DFT results

Calculations on a (100) slab of silver antimony sulfide (P4mm, #99) (8.2 Å film) with HSE06 yield an ionization potential of 5.1 eV. Calculations on a (010) slab of MgZn3O4 (P21/m, #11) (7.5 Å film) with LDA yield an ionization potential of 5.2 eV.